## W5Nb3 (P-4m2, No. 115)
DFT-r2SCAN results
atomic volume: 17.0 Å³/atom